DFT results

[hybrid DFT (HSE06)] tetragonal MnAlSi in P4/nmm, tetragonal, (001) face, slab thickness = 11.4 Å (remark: doubtful): work function = 4.48 eV
[DFT (r2SCAN)] monoclinic Ca2Au2Al in C2/c, monoclinic, (100) face, slab thickness = 19.7 Å: work function = 2.69 eV
[GAM] tetragonal FeCo2Al3 in P4/mmm, tetragonal, (110) face, slab thickness = 8.0 Å (remark: doubtful): work function = 4.55 eV
[BEEF-vdW] rhombohedral Hf2Ta2C3 in R3m, rhombohedral, (11-20) face, slab thickness = 4.8 Å: work function = 3.89 eV
[r2SCAN+SOC] ScHf4Zn5 in P4/mmm, (101) surface, 9.6 Å film: work function = 3.89 eV
[hybrid DFT (HSE06)] tetragonal Sc3Cu2Al in P4/mmm, tetragonal, (101) face, slab thickness = 6.1 Å: work function = 3.67 eV
[hybrid DFT (HSE06)] hexagonal Ru3Ir in P-6m2, hexagonal, (11-20) face, slab thickness = 6.7 Å: work function = 4.57 eV
[DFT (r2SCAN)] tetragonal CeZn2Al2 in I4/mmm, tetragonal, (100) face, slab thickness = 6.2 Å (remark: doubtful: the cell isn't fully relaxed): work function = 3.97 eV
[DFT (PBEsol)] tetragonal NbW2Si6 in I4/mmm, tetragonal, (110) face, slab thickness = 9.1 Å: work function = 4.33 eV
[r2SCAN+D3(BJ)-ATM] tetragonal SrScAs in P4/nmm, tetragonal, (100) face, slab thickness = 10.6 Å: work function = 3.19 eV
[DFT (LDA)] orthorhombic NiAgIn2 in Imm2, orthorhombic, (100) face, slab thickness = 8.8 Å: work function = 4.33 eV
[DFT (LDA)] V5W4Ru, (101) film, about 9 Å thick ({510} on the underlying cubic axes), with Cr for the outermost V: work function = 3.80 eV